Calculated properties

Formula & Symmetry & System & Functional & Remark & Result \\
\hline
bare Au(111) & - & reaction SiH4 → SiH3* + H* (dissociative adsorption), 1.16 nm² cell & transition-state theory on RPBE//r2SCAN+rVV10 & r2SCAN+rVV10 missed its lab check on barriers & log10(rate/s⁻¹) per free site from the gas at 1 Torr, 100 °C -10.9; log10(rate/s⁻¹) per free site from the gas at 1 Torr, 200 °C -7.9; log10(rate/s⁻¹) per free site from the gas at 1 Torr, 300 °C -6.0; log10(rate/s⁻¹) per free site from the gas at 1 Torr, 400 °C -4.6 \\
hydroxylated α-Al2O3(0001) surface with 15.3 bridging OH groups per nm² & - & ordered monolayer of the aminosilane C15H36N2Si (O-H* + R-SiMe2(NMe2) → O-SiMe2R* + HNMe2, R = 11-aminoundecyl), surface density 2.04 molecules per nm², 2 in each cell & rev-vdW-DF2 & this kind of calculation missed its lab check; such changes were mostly too negative & surface-dipole contribution to the work function change on coating (vacuum-level step, no band bending) 0.08 eV \\
hafnium silicate & I41/amd & Fe_Hf, charge 0, spin 3, about C1 symmetry, nucleus: Fe with 6 O at 1.99 to 2.14 Å, part of the defect and with the most spin & PBEsol on HSE06 geometries & the ground state is unsure; not a gapped ground state in this method & atomic spin population (Voronoi partitioning) 4.119 electrons \\
In2O3 (amorphous) & - & O atom (bonded to 3 In; 3.66 Å from the defect) at an O vacancy (charge 0; the missing O was bonded to 3 In; nearest metals In at 1.9 Å, In at 2.0 Å, In at 2.3 Å, In at 2.5 Å and In at 3.4 Å) & r2SCAN & such values missed their lab check; a learned potential made the glass; it may ionize in a larger cell; includes a lasting rearrangement of the glass & C_Q (e²qQ/h) of ¹⁷O 2.63 MHz; electric field gradient asymmetry parameter 0.49 \\
B (interstitial) at the commensurate heterointerface of B20-type CoSi(001) and Ru(0001) & - & solute coverage 1 atom per 0.96 nm², 5:15 coincidence cell, 11.6° rotation, Ru strained 2.5% and -1.4% & RPBE & the same calculation in r2SCAN missed its lab check; an idealized interface, with no sites tried inside the Ru; the interface was relaxed in a higher electronic state; the host has moments that may be an artifact; the conductor would break within itself first & change in Griffith work of interfacial separation per solute atom (Rice-Wang, negative if embrittling), solute on the CoSi fracture surface 0.81 eV \\
Ta2AlC & P63/mmc & Bi on Al's site & optB86b-vdW on r2SCAN geometries & not checked against measurements; may not be converged with the cell's size & solution energy of Bi relative to bulk Bi and bulk Al 1.93 eV \\
one N atom on free-standing monolayer h-BN with a four-atom hole (one N and its three neighbours) & - & - & rev-vdW-DF2 on r2SCAN+rVV10 geometries & barely checked against measurements & energy released on binding the free atom at its most stable site 7.33 eV; adsorption energy referenced to ½ N2, at the deepest site -2.22 eV; deepest-site energy with respect to the adsorbed atom on the undefected layer -6.82 eV \\
amorphous Ga-Zn-O with Ga:Zn = 5:1 & - & Zn atom (neighbours O at 1.91, 1.96, 2.02 and 2.05 Å; nearest metal Ga at 2.72 Å), pristine structure from quench run 6 & r2SCAN ΔSCF & not checked against measurements; a learned potential made the glass & Zn 2p core-level binding energy shift relative to the Zn average in the defect-free film 0.04 eV \\
CH3C(CH)CH3–H bond-breaking step CH3C(CH2)CH3* → CH3C(CH)CH3* + H* on Al-terminated D023-ZrAl3(110) & - & - & optB88-vdW//rev-vdW-DF2 & not checked against measurements & reaction energy at infinite separation of the adsorbed species 0.10 eV \\
amorphous In-Ga-Zn-O (In:Ga:Zn = 1:3:6) & - & Zn atom (bonded to 4 O; 3.45 Å from the defect) at an O vacancy holding one H (charge -1; as H on metal; the missing O was bonded to 2 Ga and 1 Zn; nearest metals Ga at 1.7 Å, Zn at 1.9 Å, Ga at 2.5 Å, Zn at 3.2 Å and Ga at 3.3 Å) & r2SCAN & such values missed their lab check; a learned potential made the glass; it may ionize in a larger cell; metals trap two of the electrons, and in HSE06 such forms are almost never as stable as charge +1 & zinc-67 quadrupolar coupling C_Q 13.1 MHz; electric field gradient asymmetry parameter 0.29 \\
hafnium oxide & Pca21 & Mg_Hf–Ta_Hf complex, charge -2, spin 1/2, about C1 symmetry, nucleus: O with 3 Hf at 2.11 to 2.20 Å and 1 Ta at 2.24 Å, 2.24 Å from the atom with the most spin & HSE06 & the electron may be partly the host's own & smallest-magnitude principal value of the ¹⁷O hyperfine tensor 2.99 MHz; intermediate-magnitude principal value of the ¹⁷O hyperfine tensor 4.37 MHz; ¹⁷O principal hyperfine coupling constant (largest in magnitude) -8.09 MHz; A_iso^core(¹⁷O) 1.92 MHz \\
cubic Y2O3 & Ia-3 & Zr on Y's site next to Zr on Y's site, in its lowest form at each charge & r2SCAN & the pair may not be bound; not checked against measurements & minimum eigenvalue of the elastic dipole tensor P(q = +2), electron chemical potential at the VBM (positive for a defect that expands the host) -14.2 eV; elastic dipole P_mid (intermediate eigenvalue, positive for outward expansion of the crystal), charge +2, EF = VBM -12.6 eV; largest principal value of the elastic dipole tensor in charge state +2 with the Fermi level at the VBM (positive for lattice expansion) -11.1 eV \\